PdPS in Pbcn, sheet, 2 layers by SCAN+rVV10 → EA 4.53 eV
Mg9LaY2 in C2/m, neutral Mg vacancy (site 2 of 3), 36-atom cell by PBEsol → DOS near E_F (about ±0.4 eV) 0.937 states/eV per atom
Sc3S2 in R-3m, neutral Ar_i center, 35 atoms/cell by vdW-DF3-opt2 → DOS near E_F (about ±0.4 eV) 0.685 states/eV per atom
(11-20)-oriented KIBr2 surface in R-3m, film 7.9 angstroms in thickness by HSE06 → EA 3.51 eV
Au3Cu in P63/mmc by HSE06 → DOS near E_F (about ±0.2 eV) 0.234 states/eV per atom
BaAgGa3 in I4mm by PBEsol → DOS near E_F (about ±0.4 eV) 0.439 states/eV per atom
BaLaAgS3 in Cmcm, Bi_S center (5-fold site), 1 of 18 replaced by TM (remark: doubtful: it includes the strain energy of another functional's geometry) → substitution energy 3.37 eV
CaNi2Ga in P6_3/mmc, neutral V_Ni center, 32 atoms/cell by WC → DOS near E_F (about ±0.4 eV) 0.622 states/eV per atom
W2CoNi2Si4 in Imm2 by r²SCAN → lattice parameter a 3.705 Å, lattice parameter b 5.580 Å, c-axis lattice parameter 12.13 Å, density ρ 8.688 g/cm³, mean NN distance 2.337 Å, average nearest-neighbor distance around W (CN = 9) 2.593 Å
Cd3Hg2ZnSbSe5 in P1, middle dopant–dopant configuration by optPBE-vdW (remark: doubtful: it includes the strain energy of another functional's geometry) → pair association energy (negative favors association) -0.245 eV
Ti3TaSn2 in P-3m1, neutral Sn-on-Ta antisite, 54-atom cell, from the pure elements by HSE06 (remark: doubtful: it includes the strain energy of another functional's geometry) → E_f 1.39 eV
CaNi2Zn3 in P6/mmm, Cu_Ni center, 1 of 12 replaced by PBEsol → DOS near E_F (about ±0.4 eV) 0.471 states/eV per atom